Simulation summary

* orthorhombic HfTi2O (space group Cmmm), (1 0 0) surface plane, 11.4 Å thick: optB86b-vdW+U (remark: doubtful: it includes the strain energy of another functional's geometry) E_surf 2.13 J m⁻²
* monoclinic TaO2 (space group P2_1/c), (0 0 1) surface plane, 10.1 Å thick: MACE-MPA-0 (machine-learned potential) E_surf 0.77 J m⁻²